Relaxed structures from a DFT study of an ordered monolayer of the alcohol C18H38O (R-OH → RO* + ½ H2, R = octadecyl) on bare RuAl(110)

They can include metastable forms, forms that only their symmetry keeps from distorting, and reference structures, such as a clean host or a free molecule. Many lattices were held, and may come from another functional. Learned potentials proposed many of the starting structures, and made any amorphous part.

A slab (12 Al, 36 C, 74 H, 2 O and 12 Ru atoms), relaxed in rev-vdW-DF2 with the first 12 atoms held:
136
Lattice="-5.9535 4.2098 0 -2.9768 -4.2098 0 0 0 48" pbc="T T F"
Ru -2.977 -2.105 1
Al -7.442 0 1
Al -4.465 0 1
Al -1.488 0 1
Ru -5.954 2.105 1
Ru -2.977 2.105 1
Al -4.465 -2.105 3.105
Al -1.488 -2.105 3.105
Ru -5.954 0 3.105
Ru -2.977 0 3.105
Ru 0 0 3.105
Al -4.465 2.105 3.105
Al -7.453 -0.001 5.175
Al -4.469 0 5.157
Al -1.473 -0.002 5.167
Ru -2.973 2.102 5.227
Ru -2.976 -2.101 5.276
Ru -5.958 2.102 5.266
Ru -5.948 -0.1 7.231
Ru -2.974 0.101 7.217
Ru -0.006 -0.005 7.258
Al -4.437 -2.075 7.416
Al -7.443 2.1 7.419
Al -4.478 2.081 7.372
O -2.978 -2.275 8.722
O -5.897 2.248 8.691
C -5.644 2.447 10.103
C -2.947 -2.356 10.165
H -4.72 3.049 10.189
H -1.685 0.546 10.263
H -6.17 0.381 10.387
H -8.096 1.15 10.43
H -2.672 -1.356 10.546
H -6.476 3.041 10.508
C -4.243 -2.809 10.828
H -5.005 -2.008 10.779
H -4.485 0.733 10.771
C -5.513 1.131 10.867
H -3.131 -3.961 12.277
C -3.931 -3.194 12.28
C -5.907 1.328 12.332
H -6.891 1.835 12.367
H -6.647 -0.677 12.621
H -2.6 -0.359 12.573
H -3.495 -2.32 12.801
H -5.198 2.025 12.82
C -2.126 0.487 13.107
H -5.006 -0.431 13.234
C -6 0.046 13.155
H -2.905 1.265 13.202
H -0.892 -0.749 14.385
C -1.675 0.027 14.497
H -7.566 0.778 14.453
C -6.568 0.305 14.552
H -3.287 -1.365 14.87
H -4.345 2.521 14.913
H -4.161 -3.336 15.015
H -5.933 1.05 15.069
C -6.686 -0.941 15.426
C -2.796 -0.515 15.382
H -5.691 -1.412 15.537
H -3.578 0.259 15.505
H -1.537 -1.752 16.639
H -8.271 -0.192 16.697
C -2.312 -0.969 16.761
C -7.268 -0.651 16.809
H -3.929 -2.348 17.155
H -5.024 1.563 17.195
H -1.809 -0.123 17.267
H -6.643 0.11 17.316
C -3.431 -1.497 17.658
C -4.394 2.322 17.699
H -4.207 -0.716 17.774
H -3.392 1.862 17.804
H -2.179 -2.726 18.93
C -2.952 -1.941 19.041
H -5.971 3.066 18.981
C -4.967 2.611 19.085
H -1.602 0.899 19.431
H -2.453 -1.091 19.545
H -5.686 0.61 19.47
H -7.316 -0.837 19.588
C -4.079 -2.461 19.935
H -4.853 -1.676 20.043
C -5.058 1.372 19.973
H -4.053 0.917 20.074
H -2.838 -3.69 21.216
C -3.61 -2.903 21.322
H -6.632 2.111 21.262
C -5.627 1.656 21.362
H -6.347 -0.347 21.743
H -2.265 -0.057 21.708
H -3.11 -2.053 21.826
H -4.999 2.415 21.866
C -5.718 0.413 22.247
C -1.765 0.793 22.212
H -4.714 -0.042 22.346
H -2.536 1.58 22.316
H -0.527 -0.436 23.496
H -7.291 1.154 23.536
C -1.299 0.352 23.599
C -6.287 0.698 23.636
H -7.008 -1.302 24.025
H -2.932 -1.01 23.988
H -3.775 -3.008 24.103
H -5.658 1.458 24.138
C -6.378 -0.541 24.526
C -2.431 -0.159 24.49
H -5.374 -0.997 24.628
H -3.201 0.629 24.594
H -1.189 -1.383 25.772
H -7.953 0.206 25.807
C -1.96 -0.596 25.877
C -6.949 -0.247 25.913
H -3.593 -1.956 26.273
H -4.678 1.959 26.306
H -1.458 0.256 26.375
H -6.322 0.519 26.409
C -3.087 -1.107 26.774
C -4.063 2.731 26.811
H -6.034 -1.924 26.931
H -3.856 -0.319 26.884
H -1.843 -2.339 28.038
H -5.666 3.465 28.057
C -2.61 -1.553 28.157
C -4.662 3.024 28.187
H -4.258 -2.917 28.567
H -5.352 0.998 28.59
H -2.105 -0.708 28.66
H -7.032 -0.413 28.694
C -3.741 -2.068 29.044
C -4.754 1.786 29.077
H -4.493 -1.284 29.229
H -3.755 1.365 29.279
H -3.367 -2.413 30.022
H -5.227 2.013 30.045

A slab (12 Al, 36 C, 74 H, 2 O and 12 Ru atoms), relaxed in rev-vdW-DF2 with the first 12 atoms held:
136
Lattice="-5.9535 4.2098 0 -2.9768 -4.2098 0 0 0 48" pbc="T T F"
Ru -2.977 -2.105 1
Al -7.442 0 1
Al -4.465 0 1
Al -1.488 0 1
Ru -5.954 2.105 1
Ru -2.977 2.105 1
Al -4.465 -2.105 3.105
Al -1.488 -2.105 3.105
Ru -5.954 0 3.105
Ru -2.977 0 3.105
Ru 0 0 3.105
Al -4.465 2.105 3.105
Al -7.422 -0.003 5.159
Al -4.468 0 5.175
Al -1.504 0.003 5.157
Ru -2.976 2.102 5.225
Ru -2.971 -2.119 5.281
Ru -5.96 2.121 5.277
Ru -5.976 -0.081 7.244
Ru -8.926 -0.001 7.217
Ru -2.949 0.071 7.232
Al -4.473 -2.078 7.395
Al -4.459 2.068 7.379
Al -7.435 2.103 7.475
O -3.001 -1.893 8.712
O -5.911 1.896 8.723
C -3.121 -1.67 10.142
C -5.61 1.747 10.134
H -5.861 -0.386 10.191
H -4.506 1.706 10.23
H -3.63 -0.699 10.286
H -3.518 -3.757 10.411
H -4.953 -2.744 10.541
H -2.105 -1.574 10.557
H -7.328 0.517 10.557
C -6.239 0.503 10.736
H -5.955 2.656 10.659
C -3.884 -2.796 10.823
C -5.95 0.408 12.236
C -3.71 -2.768 12.342
H -4.857 0.331 12.4
H -6.334 -1.713 12.473
H -2.631 -2.815 12.585
H -1.133 -0.665 12.621
H -4.06 -1.8 12.746
H -7.742 -0.69 12.747
H -6.255 1.352 12.73
C -6.654 -0.758 12.932
H -2.544 0.366 12.857
C -1.456 0.301 13.057
C -6.399 -0.794 14.439
H -5.309 -0.866 14.627
C -1.209 0.278 14.565
H -3.828 1.308 14.723
H -3.097 -3.993 14.755
H -1.59 -1.836 14.837
H -6.709 0.173 14.884
H -4.507 -2.971 15.008
H -5.227 2.347 14.972
H -3.004 -0.814 15.092
C -4.139 2.275 15.16
C -1.913 -0.873 15.281
C -3.886 2.258 16.668
C -1.658 -0.897 16.787
H -5.773 -2.015 16.858
H -4.277 0.15 16.956
H -6.523 3.252 16.974
H -7.18 -0.984 17.106
H -7.993 1.199 17.063
H -1.98 0.064 17.23
H -5.684 1.178 17.203
H -3.453 -1.988 17.313
C -4.596 1.115 17.393
C -2.363 -2.047 17.504
C -4.345 1.097 18.901
C -2.113 -2.067 19.011
H -3.256 1.036 19.093
H -4.733 -1.013 19.182
H -6.978 2.083 19.202
H -8.448 0.029 19.288
H -4.666 2.063 19.34
H -6.142 0.012 19.43
H -3.909 -3.158 19.534
H -2.437 -1.106 19.451
C -5.054 -0.049 19.621
C -2.819 -3.216 19.727
C -4.805 -0.071 21.129
C -2.57 -3.235 21.234
H -3.715 -0.132 21.321
H -5.192 -2.181 21.406
H -7.436 0.914 21.426
H -5.935 3.072 21.512
H -5.126 0.894 21.57
H -2.893 -2.273 21.673
H -6.601 -1.157 21.658
C -5.513 -1.219 21.847
H -1.392 -0.11 21.763
C -0.302 -0.172 21.953
C -5.26 -1.242 23.354
H -4.17 -1.302 23.543
C -6.002 4.019 23.459
H -7.89 -0.251 23.647
H -2.671 0.857 23.632
H -6.389 1.906 23.734
H -5.58 -0.277 23.797
H -3.347 -3.438 23.898
H -4.077 1.884 23.895
H -1.844 -1.276 23.997
C -2.988 1.82 24.076
C -6.706 2.871 24.179
C -2.722 1.798 25.581
C -6.442 2.848 25.684
H -4.607 -2.474 25.758
H -3.114 -0.312 25.858
H -5.353 2.786 25.862
H -6.013 -1.447 26.025
H -6.835 0.737 25.954
H -0.804 -0.399 26.127
H -4.512 0.718 26.145
H -2.282 -2.442 26.237
C -3.42 0.651 26.309
C -7.143 1.7 26.408
C -3.132 0.619 27.811
C -6.863 1.663 27.911
H -2.039 0.547 27.967
H -3.559 -1.5 28.089
H -5.773 1.593 28.073
H -7.284 -0.461 28.179
H -3.431 1.583 28.263
H -1.215 -1.588 28.365
H -2.711 -3.615 28.527
C -3.834 -0.53 28.531
H -4.928 -0.439 28.454
C -7.569 0.509 28.619
H -3.574 -0.562 29.601
H -7.325 0.477 29.693

A slab (12 Al, 36 C, 74 H, 2 O and 12 Ru atoms), relaxed in rev-vdW-DF2 with the first 12 atoms held:
136
Lattice="-5.9535 4.2098 0 -2.9768 -4.2098 0 0 0 48" pbc="T T F"
Ru -2.977 -2.105 1
Al -7.442 0 1
Al -4.465 0 1
Al -1.488 0 1
Ru -5.954 2.105 1
Ru -2.977 2.105 1
Al -4.465 -2.105 3.105
Al -1.488 -2.105 3.105
Ru -5.954 0 3.105
Ru -2.977 0 3.105
Ru 0 0 3.105
Al -4.465 2.105 3.105
Ru -2.981 -2.112 5.244
Al -7.403 0.015 5.171
Al -4.47 0.003 5.22
Al -1.529 0.002 5.18
Ru -5.944 2.129 5.218
Ru -2.986 2.106 5.236
Ru -5.943 4.113 7.205
Al -4.477 -2.193 7.343
Ru -5.945 -0.026 7.343
Ru -2.992 -0.022 7.347
Al -7.448 2.073 7.34
Al -4.421 2.172 7.347
O -2.932 -1.946 8.671
O -4.496 0.961 8.753
C -2.685 -1.955 10.098
H -1.588 -1.991 10.249
C -4.624 1.138 10.173
H -2.99 -4.07 10.285
H -5.164 -0.928 10.383
H -5.06 2.141 10.361
H -4.448 -3.106 10.529
H -3.041 -1.003 10.524
H -6.53 0.175 10.481
H -3.607 1.134 10.608
C -3.365 -3.14 10.759
C -5.478 0.047 10.799
C -3.144 -3.161 12.272
C -5.355 0.034 12.324
H -8.015 0.99 12.488
H -6.505 3.143 12.531
H -5.751 -2.076 12.56
H -4.283 -0.023 12.599
H -3.483 -2.204 12.711
H -1.973 -0.047 12.748
H -5.712 0.997 12.741
H -7.176 -1.06 12.762
C -6.097 -1.12 12.995
C -0.888 -0.106 12.968
C -5.896 -1.156 14.51
C -0.677 -0.128 14.481
H -4.811 -1.208 14.73
H -8.524 -0.186 14.698
H -3.294 0.937 14.746
H -7.027 1.969 14.74
H -3.988 -3.376 14.913
H -2.484 -1.212 14.982
H -6.239 -0.2 14.953
H -4.716 1.946 14.993
C -1.397 -1.279 15.184
C -3.63 1.89 15.197
C -1.161 -1.312 16.694
C -3.396 1.847 16.706
H -5.284 -2.422 16.906
H -3.779 -0.268 16.949
H -7.504 0.782 16.947
H -6.028 2.836 16.893
H -1.487 -0.354 17.14
H -2.961 -2.404 17.206
H -6.701 -1.406 17.158
H -5.192 0.75 17.21
C -1.871 -2.468 17.398
C -4.104 0.687 17.403
C -3.857 0.645 18.91
C -7.576 1.702 18.906
H -2.767 0.584 19.102
H -6.488 1.64 19.096
H -4.239 -1.469 19.16
H -7.959 -0.414 19.158
H -3.419 -3.604 19.419
H -1.945 -1.551 19.358
H -5.651 -0.451 19.421
H -4.18 1.603 19.363
C -4.563 -0.513 19.612
C -8.282 0.544 19.61
C -4.314 -0.552 21.119
C -8.032 0.506 21.118
H -3.224 -0.614 21.309
H -6.944 0.444 21.307
H -4.701 -2.665 21.369
H -5.443 2.6 21.37
H -2.401 -2.747 21.569
H -6.109 -1.643 21.638
H -0.899 -0.586 21.64
H -4.636 0.407 21.571
C -5.02 -1.709 21.823
C -5.762 3.559 21.825
C -4.763 -1.75 23.329
C -5.503 3.518 23.331
H -3.672 -1.813 23.513
H -7.39 -0.756 23.514
H -2.171 0.345 23.577
H -5.889 1.401 23.581
H -2.845 -3.946 23.785
H -5.082 -0.792 23.785
H -1.343 -1.786 23.862
H -3.578 1.366 23.857
C -2.488 1.301 24.035
C -6.205 2.36 24.04
C -2.219 1.258 25.539
C -5.935 2.317 25.544
H -4.103 -3.014 25.712
H -4.844 2.253 25.717
H -2.607 -0.856 25.788
H -6.324 0.203 25.793
H -5.51 -1.993 25.996
H -6.248 3.274 26
H -4.006 0.168 26.093
H -7.725 1.229 26.093
C -2.913 0.1 26.254
C -6.632 1.161 26.259
C -2.619 0.049 27.753
C -6.346 1.108 27.76
H -1.525 -0.024 27.903
H -5.256 1.037 27.918
H -3.049 -2.073 28.002
H -6.757 -1.02 28.013
H -2.917 1.007 28.22
H -6.652 2.061 28.225
H -4.411 -1.013 28.402
H -8.143 0.026 28.368
C -3.316 -1.11 28.463
C -7.047 -0.055 28.459
H -3.044 -1.16 29.529
H -6.804 -0.093 29.533

A slab (8 Al, 18 C, 37 H, 1 O and 8 Ru atoms), relaxed in rev-vdW-DF2 with the first 8 atoms held:
72
Lattice="5.9535 0 0 0 4.2098 0 0 0 48" pbc="T T F"
Al 1.488 0 1
Al 4.465 0 1
Ru 0 2.105 1
Ru 2.977 2.105 1
Ru 0 0 3.105
Ru 2.977 0 3.105
Al 1.488 2.105 3.105
Al 4.465 2.105 3.105
Ru 2.98 2.102 5.204
Al 1.487 4.202 5.18
Al 4.467 4.201 5.189
Ru 5.95 2.101 5.261
Ru 0.007 0.037 7.254
Ru 2.976 0.033 7.285
Al 1.52 2.156 7.34
Al 4.44 2.152 7.376
O 0.021 1.914 8.644
H 1.818 0.486 9.85
C 0.041 1.662 10.079
H 5.264 0.855 10.28
H 2.117 2.136 10.42
C 1.436 1.271 10.54
H 5.642 2.581 10.586
H 3.325 3.87 11.654
C 1.49 0.754 11.977
H 0.834 4.077 12.078
H 3.56 1.281 12.32
C 2.916 0.383 12.39
H 1.087 1.514 12.677
H 4.872 2.933 13.449
C 3.021 3.999 13.794
H 2.385 3.095 13.861
H 5.087 0.338 14.134
C 4.453 3.642 14.192
H 2.603 0.506 14.53
H 0.464 1.966 15.244
H 3.93 2.127 15.648
C 4.565 3.032 15.589
H 0.678 3.58 15.93
C 0.044 2.674 15.986
H 4.146 3.741 16.331
H 2.004 0.995 17.046
H 5.469 1.158 17.439
C 0.151 2.063 17.383
H 2.217 2.611 17.728
C 1.582 1.705 17.785
H 5.683 2.772 18.124
H 3.539 0.026 18.855
H 1.05 0.193 19.241
C 1.686 1.098 19.184
H 3.751 1.644 19.533
C 3.116 0.74 19.591
H 1.263 1.809 19.922
H 5.072 3.279 20.678
C 3.215 0.138 20.993
H 2.581 3.442 21.051
H 5.278 0.692 21.348
C 4.644 3.996 21.408
H 2.787 0.852 21.725
H 0.626 2.306 22.52
C 4.736 3.402 22.813
H 4.096 2.5 22.873
C 0.206 3.041 23.236
H 0.851 3.937 23.16
H 4.31 4.121 23.541
H 2.145 1.351 24.362
H 5.591 1.586 24.73
C 0.295 2.472 24.653
H 2.383 2.975 25.044
C 1.72 2.095 25.058
H 5.843 3.213 25.367
H 1.755 1.663 26.07

A slab (8 Al, 18 C, 37 H, 1 O and 8 Ru atoms), relaxed in rev-vdW-DF2 with the first 8 atoms held:
72
Lattice="-2.9768 4.2098 0 -2.9768 -4.2098 0 0 0 48" pbc="T T F"
Ru -2.977 -2.105 1
Al -4.465 0 1
Al -1.488 0 1
Ru -2.977 2.105 1
Al -1.488 -2.105 3.105
Ru -2.977 0 3.105
Ru 0 0 3.105
Al -1.488 2.105 3.105
Al -4.492 -0.025 5.167
Al -1.463 -0.02 5.168
Ru -2.972 -2.102 5.261
Ru -2.981 2.077 5.254
Ru -2.984 0.189 7.201
Ru -2.983 4.147 7.26
Al -4.402 -2.022 7.417
Al -1.559 -2.022 7.46
O -3.001 -2.36 8.731
H -3.191 -0.124 9.883
C -3.179 -2.248 10.165
H -1.263 1.738 10.375
C -2.824 -0.847 10.648
H -2.56 -3.024 10.651
H -1.724 -0.726 10.682
H -3.367 1.621 11.696
H -4.559 -0.617 11.906
C -3.46 -0.518 11.998
C -3.124 0.888 12.493
H -2.031 0.974 12.656
H -3.153 -1.261 12.761
H -0.777 -0.8 13.452
H -4.953 1.188 13.604
C -3.862 1.274 13.773
C -3.531 2.683 14.259
H -2.442 2.765 14.443
H -3.625 0.544 14.572
H -1.193 1.01 15.205
H -2.403 -1.205 15.337
C -1.313 -1.127 15.523
C -0.979 0.281 16.012
H -2.868 -3.853 16.201
H -4.072 2.355 16.328
H -4.592 -1.391 16.962
H -2.831 0.607 17.083
C -1.742 0.681 17.273
C -4.382 -2.123 17.766
H -3.294 -2.051 17.959
H -1.53 -0.05 18.078
H -5.024 0.414 18.726
H -3.259 2.41 18.835
C -2.17 2.484 19.027
C -4.813 -0.322 19.526
H -3.725 -0.249 19.72
H -1.96 1.75 19.83
H -2.488 -2.001 20.511
H -0.714 -0.01 20.597
C -5.579 0.065 20.79
C -2.272 -2.745 21.303
H -4.16 1.54 21.494
H -5.367 -0.675 21.586
H -2.933 -0.227 22.332
H -4.124 -2.449 22.381
C -3.036 -2.376 22.573
C -2.705 -0.984 23.108
H -1.615 -0.908 23.289
H -2.821 -3.128 23.358
H -4.543 -0.711 24.211
H -3.33 1.531 24.179
C -3.455 -0.636 24.394
C -3.112 0.752 24.93
H -3.226 -1.398 25.163
H -2.041 0.827 25.179
H -3.686 0.993 25.839

A slab (8 Al, 18 C, 37 H, 1 O and 8 Ru atoms), relaxed in rev-vdW-DF2 with the first 8 atoms held:
72
Lattice="-2.9768 4.2098 0 -2.9768 -4.2098 0 0 0 48" pbc="T T F"
Ru -2.977 -2.105 1
Al -4.465 0 1
Al -1.488 0 1
Ru -2.977 2.105 1
Al -1.488 -2.105 3.105
Ru -2.977 0 3.105
Ru 0 0 3.105
Al -1.488 2.105 3.105
Ru -2.959 -2.096 5.236
Al -4.466 0.004 5.227
Al -1.488 0.031 5.155
Ru -2.993 2.111 5.237
Al -4.459 -1.99 7.305
Ru -2.821 0.006 7.3
Ru -0.163 -0.017 7.301
Al -4.476 1.832 7.389
O -1.487 -1.155 8.768
H -5.465 -0.221 10.013
C -1.253 -1.436 10.168
H -3.801 1.754 10.228
H -2.234 -1.444 10.681
C -3.26 3.769 10.783
H -0.791 0.518 11.001
H -3.74 0.131 11.801
H -2.135 2.223 11.771
C -2.583 3.202 12.033
C -4.463 -0.11 12.604
H -3.334 2.988 12.818
H -4.896 0.859 12.922
H -3.282 -1.713 13.436
H -1.904 0.409 13.544
C -3.717 -0.751 13.774
C -2.607 0.125 14.352
H -4.434 -1.015 14.575
H -3.04 1.077 14.718
H -1.397 -1.496 15.111
H -3.003 -3.587 15.266
C -1.834 -0.549 15.485
C -0.723 0.321 16.072
H -2.536 -0.842 16.289
H -1.159 1.263 16.457
H -2.483 2.9 16.802
H -4.087 0.804 16.972
C -2.918 3.842 17.19
C -4.782 0.499 17.778
H -0.638 -0.671 17.995
H -2.241 -2.77 18.167
H -3.561 -1.131 18.505
H -2.192 0.983 18.68
C -3.999 -0.191 18.894
C -2.889 0.678 19.484
H -4.694 -0.497 19.698
H -3.327 1.618 19.871
H -1.67 -0.951 20.217
H -3.274 -3.049 20.398
C -2.108 -0.01 20.603
C -0.999 0.857 21.198
H -2.807 -0.315 21.405
H -1.438 1.798 21.583
H -2.76 3.438 21.933
H -4.365 1.334 22.145
C -0.227 0.166 22.321
C -5.081 1.031 22.934
H -0.934 -0.145 23.114
H -2.547 -2.237 23.313
H -3.882 -0.597 23.692
H -2.498 1.526 23.918
C -4.325 0.342 24.071
C -3.231 1.217 24.681
H -5.044 0.042 24.855
H -3.658 2.136 25.117
H -2.685 0.69 25.479

A slab (20 Al, 36 C, 74 H, 2 O and 20 Ru atoms), relaxed in rev-vdW-DF2 with the first 20 atoms held:
152
Lattice="-8.9303 8.4196 0 -2.9768 -4.2098 0 0 0 48" pbc="T T F"
Ru -2.977 -2.105 1
Al -4.465 0 1
Al -1.488 0 1
Ru -8.93 2.105 1
Ru -5.954 2.105 1
Ru -2.977 2.105 1
Al -10.419 4.21 1
Al -7.442 4.21 1
Al -4.465 4.21 1
Ru -8.93 6.315 1
Al -4.465 -2.105 3.105
Al -1.488 -2.105 3.105
Ru -5.954 0 3.105
Ru -2.977 0 3.105
Ru 0 0 3.105
Al -7.442 2.105 3.105
Al -4.465 2.105 3.105
Ru -8.93 4.21 3.105
Ru -5.954 4.21 3.105
Al -7.442 6.315 3.105
Al -7.402 0.025 5.18
Al -4.475 0.019 5.198
Al -1.531 0.041 5.155
Ru -5.948 2.142 5.229
Ru -2.98 2.118 5.217
Al -10.382 4.241 5.165
Al -7.47 4.233 5.166
Ru -2.969 -2.103 5.264
Ru -8.931 2.093 5.254
Ru -8.938 6.362 5.27
Ru -5.948 4.036 7.212
Ru -8.969 8.184 7.182
Ru -5.95 -0.018 7.314
Ru -2.982 -0.01 7.277
Ru -8.921 4.253 7.251
Al -4.476 -2.193 7.364
Al -7.497 2.01 7.419
Al -4.405 2.045 7.366
Al -7.371 6.224 7.446
Al -10.527 6.153 7.5
O -3.099 -1.814 8.719
O -8.919 2.422 8.717
H -7.366 4.082 9.776
H -1.72 -0.143 10.027
C -3.371 -1.501 10.123
H -4.283 -0.879 10.118
C -8.985 2.739 10.139
H -6.345 1.783 10.309
H -9.874 3.38 10.26
H -3.596 -2.454 10.635
C -7.724 3.441 10.612
H -4.9 3.754 10.621
H -9.147 1.793 10.684
C -2.214 -0.774 10.795
H -9.66 6.057 10.754
C -6.612 2.516 11.098
H -7.994 4.132 11.43
C -1.198 -1.68 11.493
H -2.637 -0.076 11.541
C -5.371 3.301 11.518
H -11.437 3.902 11.469
H -3.965 1.663 11.615
H -5.592 -0.475 12.001
H -6.985 1.927 11.958
H -1.728 -2.32 12.225
H -5.685 4.146 12.165
C -9.044 7.54 12.216
C -4.349 2.462 12.279
H -7.684 5.876 12.447
C -6.16 -0.932 12.835
H -0.596 -0.119 12.862
H -9.38 3.796 12.864
H -1.845 1.606 13.132
H -4.858 1.946 13.118
C -8.101 6.691 13.067
H -6.561 -0.084 13.425
H -3.456 -0.525 13.477
C -5.222 -1.753 13.718
C -9.921 3.274 13.674
H -8.614 1.556 13.846
H -8.677 6.193 13.871
H -7.152 3.573 14.046
C -4.058 -0.955 14.3
H -10.319 4.075 14.326
H -2.829 2.004 14.544
C -8.934 2.417 14.468
H -2.79 -2.669 14.645
H -1.36 -0.616 14.902
H -4.452 -0.088 14.866
C -7.696 3.186 14.931
C -3.152 -1.786 15.207
H -6.432 1.452 15.225
H -9.447 1.977 15.345
H -4.934 3.463 15.357
H -8.012 4.082 15.503
C -1.953 -1.011 15.749
C -6.743 2.353 15.789
H -3.744 -2.191 16.052
H -9.638 5.676 16.105
C -5.501 3.119 16.244
H -2.31 -0.12 16.303
H -11.161 3.521 16.292
H -4.252 1.391 16.625
H -7.287 1.977 16.678
C -9.977 6.577 16.655
H -5.75 -0.779 16.765
H -5.815 4.04 16.775
C -4.582 2.305 17.156
C -8.757 7.347 17.158
H -1.629 -2.221 17.517
H -7.508 5.612 17.496
C -3.357 3.081 17.639
H -9.009 3.44 17.644
H -0.163 -0.176 17.714
H -2.103 1.363 18.042
H -5.159 1.949 18.032
C -7.832 6.517 18.047
H -3.622 -0.795 18.209
H -6.667 -0.21 18.161
C -9.577 3.078 18.522
C -2.45 2.274 18.568
H -8.323 1.352 18.875
H -8.397 6.146 18.923
H -6.868 3.418 19.045
C -4.215 -1.153 19.073
H -9.903 3.989 19.062
H -3.039 1.912 19.433
C -8.656 2.256 19.423
H -2.983 -2.883 19.487
H -1.51 -0.831 19.631
H -4.559 -0.241 19.599
C -7.432 3.028 19.915
C -3.316 -1.963 20.007
H -6.164 1.306 20.219
H -9.229 1.885 20.294
H -4.699 3.376 20.44
C -2.091 -1.195 20.501
H -7.764 3.921 20.482
C -6.498 2.192 20.791
H -3.908 -2.309 20.876
H -9.785 5.489 20.861
H -2.42 -0.286 21.043
H -8.28 7.53 21.038
C -5.282 2.973 21.285
C -10.108 6.397 21.406
H -7.064 1.797 21.654
H -4.609 2.342 21.888
H -5.588 3.828 21.909
C -8.88 7.167 21.888
H -1.756 -2.385 22.275
H -8.228 6.542 22.518
H -9.173 8.049 22.481

A slab (20 Al, 36 C, 74 H, 2 O and 20 Ru atoms), relaxed in rev-vdW-DF2 with the first 20 atoms held:
152
Lattice="-8.9303 8.4196 0 -2.9768 -4.2098 0 0 0 48" pbc="T T F"
Ru -2.977 -2.105 1
Al -4.465 0 1
Al -1.488 0 1
Ru -8.93 2.105 1
Ru -5.954 2.105 1
Ru -2.977 2.105 1
Al -10.419 4.21 1
Al -7.442 4.21 1
Al -4.465 4.21 1
Ru -8.93 6.315 1
Al -4.465 -2.105 3.105
Al -1.488 -2.105 3.105
Ru -5.954 0 3.105
Ru -2.977 0 3.105
Ru 0 0 3.105
Al -7.442 2.105 3.105
Al -4.465 2.105 3.105
Ru -8.93 4.21 3.105
Ru -5.954 4.21 3.105
Al -7.442 6.315 3.105
Al -7.4 0.026 5.18
Al -4.476 0.02 5.198
Al -1.532 0.042 5.155
Ru -5.949 2.144 5.23
Ru -2.98 2.117 5.217
Al -10.382 4.242 5.165
Al -7.471 4.236 5.165
Ru -2.97 -2.103 5.265
Ru -8.93 2.094 5.254
Ru -8.939 6.364 5.271
Ru -5.953 4.036 7.208
Ru -8.97 8.183 7.18
Ru -5.949 -0.018 7.315
Ru -2.982 -0.009 7.275
Ru -8.92 4.253 7.251
Al -4.476 -2.192 7.367
Al -7.5 2.006 7.421
Al -4.405 2.047 7.369
Al -7.37 6.227 7.445
Al -10.527 6.154 7.5
O -3.094 -1.811 8.723
O -8.919 2.431 8.72
H -7.353 4.082 9.767
H -1.695 -0.157 10.023
C -3.362 -1.496 10.127
H -4.272 -0.87 10.122
C -8.986 2.759 10.139
H -6.358 1.781 10.329
H -9.871 3.406 10.255
H -3.59 -2.447 10.64
C -7.72 3.455 10.608
H -4.89 3.734 10.625
H -9.154 1.817 10.691
C -2.201 -0.772 10.796
H -9.66 6.047 10.789
C -6.62 2.524 11.109
H -7.985 4.159 11.417
C -1.197 -1.676 11.514
H -2.621 -0.057 11.528
C -5.372 3.3 11.526
H -11.429 3.897 11.483
H -3.992 1.642 11.66
H -5.59 -0.509 12.007
H -7.002 1.947 11.974
H -5.679 4.159 12.158
C -9.041 7.546 12.233
H -1.737 -2.301 12.252
C -4.366 2.46 12.306
H -7.693 5.875 12.486
C -6.167 -0.939 12.849
H -0.591 -0.104 12.87
H -9.369 3.787 12.874
C -8.103 6.701 13.096
H -1.878 1.586 13.188
H -4.886 1.969 13.153
H -6.558 -0.072 13.419
H -3.462 -0.555 13.488
C -9.916 3.283 13.692
C -5.244 -1.754 13.753
H -8.622 1.559 13.893
H -8.683 6.218 13.907
H -7.151 3.574 14.071
C -4.071 -0.957 14.319
H -10.308 4.099 14.33
C -8.938 2.43 14.502
H -2.859 2.031 14.588
H -2.817 -2.674 14.706
H -1.385 -0.614 14.938
H -4.456 -0.072 14.863
C -7.697 3.199 14.959
C -3.179 -1.778 15.249
H -6.437 1.465 15.273
H -9.458 2.006 15.383
H -4.938 3.481 15.396
H -8.011 4.101 15.521
C -1.981 -0.999 15.787
C -6.749 2.371 15.829
H -3.782 -2.164 16.095
H -9.67 5.691 16.167
H -2.339 -0.102 16.33
C -5.508 3.141 16.284
H -11.196 3.541 16.333
H -4.255 1.418 16.675
H -7.297 2.003 16.718
C -10.009 6.598 16.705
H -5.758 -0.748 16.823
H -5.825 4.065 16.809
C -4.591 2.332 17.203
C -8.79 7.373 17.202
H -1.664 -2.19 17.57
H -7.536 5.644 17.551
C -3.371 3.112 17.693
H -9.047 3.482 17.687
H -0.197 -0.146 17.751
H -2.113 1.398 18.102
H -5.172 1.975 18.076
C -7.863 6.551 18.097
H -6.686 -0.18 18.212
H -3.644 -0.751 18.293
C -2.469 2.305 18.629
C -9.611 3.118 18.568
H -8.35 1.397 18.918
H -8.428 6.183 18.975
C -4.241 -1.12 19.149
H -6.898 3.464 19.074
H -9.939 4.029 19.107
H -3.065 1.937 19.486
C -8.683 2.302 19.466
H -3.006 -2.85 19.553
H -1.544 -0.791 19.72
H -4.594 -0.215 19.682
C -7.458 3.078 19.949
C -3.344 -1.936 20.081
H -6.19 1.357 20.255
H -9.25 1.93 20.341
H -4.721 3.426 20.453
H -7.788 3.973 20.513
C -2.122 -1.169 20.585
C -6.519 2.247 20.824
H -3.939 -2.292 20.944
H -9.811 5.515 20.92
H -2.455 -0.27 21.14
H -8.312 7.557 21.116
C -5.298 3.029 21.304
C -10.135 6.414 21.478
H -7.079 1.858 21.693
H -4.621 2.4 21.905
H -5.598 3.888 21.926
C -8.908 7.183 21.965
H -1.779 -2.38 22.345
H -0.271 -0.363 22.569
H -8.251 6.552 22.584
